Computed values

Within optB88-vdW, a 2D form of HfPt2S6 in R-3 (thickness of 2 layers) is found to have a calculated band gap of 1.49 eV.
Within r2SCAN meta-GGA, a (001)-oriented surface of CoNi2Sn4 in C2/m (d_slab = 10.0 Å) is found to have a calculated band gap of 0.00 eV.
Within WC, Ba2PtAs2 in C2/m is found to have a calculated band gap of 0.00 eV.
A (100)-oriented surface of NpCuPO in P4/nmm (d_slab = 3.7 Å) was studied in optPBE-vdW, where its calculated band gap equals 0.00 eV.
Ba3SrBi2S in Immm was studied in AM05, where its calculated band gap equals 0.51 eV.
Within HSE06 hybrid DFT, a (110)-oriented surface of Co7Ge3 in C2/m (d_slab = 14.3 Å) is found to have a calculated band gap of 0.00 eV.
Within r2SCAN meta-GGA, In3Ga2As4Sb in Cm is found to have a calculated band gap of 0.19 eV.
Within HSE06 hybrid DFT, Co4MnAlGa2 in P4/mmm is found to have a calculated band gap of 0.00 eV.
A (110)-oriented surface of Pb4CdS5 in I4 (d_slab = 19.4 Å) was studied in HSE06 hybrid DFT, where its calculated band gap equals 1.81 eV.
A (001)-oriented surface of Au4Al in I4/m (d_slab = 9.5 Å) was studied in DFT (PBEsol), where its calculated band gap equals 0.00 eV. In the lab, bulk Au4Al (cubic) shows a band gap of 0 eV (metallic, no gap).
Within DFT (PBEsol), the (110) surface of Mn2Fe2PdNi3 in P4/mmm (3.7 Å film) is found to have a calculated band gap of 0.00 eV.
Within HSE06 hybrid DFT, the (010) surface of Fe4Co4PtNi in Amm2 (3.6 Å film) is found to have a calculated band gap of 0.00 eV.
A (11-20)-oriented surface of MgCd3S2Se2 in R3m (d_slab = 8.4 Å) was studied in HSE03, where its calculated band gap equals 2.48 eV.
A (110)-oriented surface of lithium metasilicate (Li2SiO3) in Cmc21 (d_slab = 4.7 Å) was studied in r2SCAN meta-GGA, where its calculated band gap equals 4.51 eV.
AlSiTe in R-3m was studied in DFT-LDA, where its calculated band gap equals 0.83 eV.
Within rev-vdW-DF2, a (101)-oriented surface of Y5RuCu4 in P4/mmm (d_slab = 10.0 Å) is found to have a calculated band gap of 0.00 eV.